First-principles data

Q: What does r2SCAN give for CuAl$_{2}$ (θ phase) (211) twin boundary with Pd on Al sites (solute on the most highly compressed Al site, 0.74 nm² of boundary per solute atom) (remark: not checked against measurements)?
A: The segregation energy from a substitutional site in bulk CuAl2 (negative if bound) is -0.59 eV.